First-principles data

optB88-vdW gives SnPt<sub>2</sub>Se<sub>6</sub> (P-3m1) (+3% biaxial strain in the (0001) plane) a density of states N(E) averaged over approximately E<sub>F</sub> ± 0.2 eV of 0.154 states/eV per atom. r²SCAN gives TlAlSb2 (P-4m2) (remark: doubtful: it includes the strain energy of another functional's geometry) a formation energy per atom of -0.06 eV atom⁻¹. GGA-PBE predicts that LiCl (P6<sub>3</sub>/mmc) has a calculated minimum vertical band gap of 6.230 eV. Measurements on LiCl (Fm-3m) find a band gap of 9.5 eV (approximate, exciton absorption not clearly separated, optical absorption). GGA-PBE predicts that PbSi<sub>5</sub>N<sub>8</sub> (Pm) (remark: doubtful) has a direction-averaged hole mass m<sub>h</sub> (harmonic mean) of 1.982 m₀. rSCAN predicts that AuZn<sub>3</sub> (Pm-3m) (on the lattice of AuCu3) has an average band velocity magnitude at E<sub>F</sub> of 13.83 10⁵ m/s. PBE+U predicts that SrNi<sub>3</sub>Si<sub>4</sub>O<sub>12</sub> (C2) has a maximum site-projected spin moment of 1.810 μB. r²SCAN predicts that La<sub>5</sub>Pb<sub>3</sub> (P6<sub>3</sub>/mcm) (-1.2% biaxial strain in the (0001) plane) has an out-of-plane strain normal to (0001) of 1.082 %. LDA predicts that berlinite AlPO4 (P3121) (remark: doubtful) has a direction-averaged hole mass m<sub>h</sub> (harmonic mean) of 3.724 m₀.